Computed values

Formula	Symmetry	Case	Theory	Remark	Result
bare Mo(110)	-	reaction InMe3 → InCH3* + CH3* + CH3* (in which further bonds part too; InMe3 = trimethylindium), 1.12 nm² cell	optB88-vdW//r2SCAN+rVV10	not checked against measurements; other bonds change too	reaction energy from the separated reactants to the adsorbed products -3.86 eV
CsK2	P63/mmc	r2SCAN structure	r2SCAN + spin-orbit coupling + Boltzmann transport with a constant mean free path	the same calculation in r2SCAN missed its lab check	apparent charge-carrier density from the modulus of the mean Hall constant at 295 K 1.36 ×10²² cm⁻³; Hall-effect mobility at 295 K per nm of carrier mean free path 1.24 cm²/Vs
4H-SiC	P6₃mc	point defect Mg_Si, 4H phase, silicon k position, q = -2, 1×10²⁶ defects/m³, no scattering by free electrons or holes	HSE06 (partly with r2SCAN force constants) + T-matrix and Boltzmann transport	the same calculation in r2SCAN missed its lab check on dopants that give free carriers; the defect's scattering is probably a little low	mean phonon-defect scattering rate τ⁻¹ at a frequency of 2 THz 0.082 ns⁻¹; mean phonon-defect scattering rate τ⁻¹ at a frequency of 3 THz 0.41 ns⁻¹; mean phonon-defect scattering rate τ⁻¹ at a frequency of 4 THz 1.4 ns⁻¹; mean phonon-defect scattering rate τ⁻¹ at a frequency of 6 THz 14 ns⁻¹; mean phonon-defect scattering rate τ⁻¹ at a frequency of 8 THz 120 ns⁻¹; mean phonon-defect scattering rate τ⁻¹ at a frequency of 12 THz 60 ns⁻¹
clean Ru(0001)	-	reaction HfCp(OMe)3 → Hf(C5H5)(OMe)2* + OMe* (HfCp(OMe)3 = (cyclopentadienyl)trimethoxohafnium) at a full inhibitor layer of butanethiol (bound by BuSH → C4H9S* + ½ H2; 5.7 per nm²), supercell area 1.57 nm², p_gas = 10 Pa	transition-state theory on r2SCAN+rVV10	not checked against measurements; a structure isn't fully relaxed; from a constrained structure, not a true saddle; with estimated vibrations	base-10 logarithm of the Arrhenius A factor for reaction from the adsorbed precursor state in s⁻¹ at 250 °C 9.1; log k (base 10, k in s⁻¹) for the surface reaction from the adsorbed state at 250 °C -56.7
Si₂N₂O	Cmc2₁	point defect Hᵢ, charge +1, atom: Si with 1 O at 1.61 Å and 3 N at 1.70 to 1.83 Å, 2.2 Å from the defect	r2SCAN ΔSCF	such values missed their lab check; the frozen core may make Si's shifts 10 to 20% too large	Si 2p core-level shift (CLS) referenced to the ideal bulk crystal 1.22 eV; initial-state component of the silicon 2p XPS chemical shift, referenced to the defect-free host 1.23 eV; final-state contribution to the Si 2p core-level shift relative to the perfect crystal -0.01 eV
initially bare NiSi(010), in the setting Pnma, whose b is the shortest axis, after adsorbing 28.3 H per nm²	-	reaction H(g) → H(surface), 1.13 nm² cell	RPBE//r2SCAN+rVV10	not checked against measurements; a rebuilt layer, which a real surface needn't reach; the starting surface has a lower form	cumulative average reaction energy up to this coverage, starting from zero -2.25 eV
Ta5 cluster on freestanding monolayer MoS₂ with one in 16 top S atoms missing	-	most stable of the structures adsorbed flat	r2SCAN+rVV10	the flat form isn't level	shortest Ta-Ta distance in the cluster 2.52 Å; d_min(S_surf) 2.29 Å; net atomic charge summed over the cluster, Bader method 3.25 e; net Hirshfeld spin moment of the cluster 2.1 μB; E_adh (vs. isolated cluster at its as-adsorbed geometry, positive if bound) 11.77 eV
clean C54-TiSi₂(001)	-	reaction MoO2Cl2 → MoOCl2* + O* at a full inhibitor layer of butanal (bound by butanal → C4H7O* + H*; 3.8 per nm²), supercell area 1.57 nm², p_gas = 10 Pa	transition-state theory on rev-vdW-DF2//r2SCAN+rVV10	not checked against measurements; other bonds change too; the inhibitors move aside, over an unknown barrier; the slab has a lower form; with estimated vibrations	base-10 logarithm of the per-site forward rate in s⁻¹ at 400 °C, assuming no reverse reaction 4.2
(224̄1) twin boundary of MoP with the WC structure	-	-	r2SCAN + Landauer transport	this method missed its lab check on pure metals' clean boundaries	area-normalized resistance 3.59 fΩ m²; mean electron reflectivity 68.8 %; ballistic Landauer conductance per unit area 0.1917 ×10¹⁵ S/m²
amorphous indium gallium zinc oxide with an atomic ratio of In:Ga:Zn = 1:3:6	-	O atom (bonded to 1 Ga and 3 Zn; to 2 Ga and 2 Zn without the defect; 3.35 Å from the defect) at interstitial H (charge +1; as a hydroxyl; nearest metals Zn at 2.4 Å, Ga at 2.4 Å, Ga at 2.5 Å, Ga at 2.5 Å and Zn at 2.6 Å)	DFT-r2SCAN	such values missed their lab check; a learned potential made the glass; includes a lasting rearrangement of the glass; the sign means little, as η is near 1	C_Q (e²qQ/h) of ¹⁷O 2.03 MHz; quadrupolar asymmetry parameter ηQ 0.97
short-circuited metal-ferroelectric-metal capacitor of P4mm PbTiO₃(001) with SrO-terminated SrRuO₃(001) as the metal	-	17 cation planes thick, ending in TiO2, cubic perovskite SrRuO3 strained to fit the film, abrupt single-domain model, with Al in place of all the outermost cations at its top interface, polarized toward the top interface, reached by spontaneous reversal from the opposite polarity	TASK on r2SCAN+rVV10 geometries	the same calculation in HSE06 missed its lab check; sensitive to spin; carriers spilled into the film in r2SCAN+rVV10, so barriers and fields reflect a pinned band edge, not the interface	EC − EF at the interface that the polarisation points away from 2.41 eV; electron barrier height for polarization directed toward the interface 1.31 eV; p-type Schottky barrier with polarisation pointing away from the interface 0.11 eV; depth of the valence-band maximum below the electrode Fermi level (P toward the interface) 1.20 eV
wurtzite GaN	P63mc	B on Ga's site next to F on N's site, charge 0, C3v symmetry, local vibrational mode: the 2nd highest of 5, 2-fold degenerate	RPBE at r2SCAN's lattice	may lie within the host's longitudinal optical band	harmonic wavenumber ν̃ 801 cm-1
elementary step CHC* → CH* + C* on the Si termination of MnP-type RhSi(011) in the b < a < c cell setting	-	-	harmonic transition-state theory on RPBE//rev-vdW-DF2	-	log10(kf/s⁻¹) at 200 °C -14.6; log10(kf/s⁻¹) at 300 °C -9.7; log10(kf/s⁻¹) at 400 °C -6.3; log10 of the reverse rate constant in s⁻¹ at 300 °C, per site at unit coverages 2.7
gaseous SiCl2(NHMe2)	-	name: dichloro(dimethylamine)silicon	B2GP-PLYP-D3(BJ)//ωB97X-D3(BJ)	not checked against measurements	VIE 8.23 eV; adiabatic ionisation potential (AIP) 7.37 eV; AEA (anion consists of loosely bound fragments) 0.33 eV; negative-ion vertical detachment energy (ion made up of loosely held fragments) 2.55 eV
Ta substituting for Al at the (101)[010] symmetric tilt grain boundary in θ-CuAl₂	-	1.08 at/nm² of solute	PBEsol + Landauer transport	the same calculation in r2SCAN missed its lab check on pure metals' clean boundaries; a lower structure of the clean boundary exists; may not be converged	solute contribution to the specific grain boundary resistance 0.135 fΩ m²; area-normalized resistance 0.773 fΩ m²; mean electron reflectivity 43.9 %; ballistic Landauer conductance per unit area 0.5681 ×10¹⁵ S/m²
F on O's site in amorphous In-Ga-Zn oxide (In:Ga:Zn = 1:3:2)	-	charge +1, as a fluoride ion, with F bonded to Ga at 1.93 Å, Ga at 1.98 Å, Zn at 2.22 Å	DFT-r2SCAN	a learned potential made the glass	harmonic wavenumber of the highest localised defect vibration (host immobilised) 438 cm-1; q_Bader of that F -0.79 e